Formula	Method	Remark	Closest Al(ads)–Mo(surf) contact [Å]	Closest Cl(ads)–Mo(surf) contact [Å]	max. Al-Cl bond length (adsorbate) [Å]
AlCl2 adsorbed on Mo(110)	rev-vdW-DF2	some starts fell apart, so it may be short-lived	2.54	2.60	2.30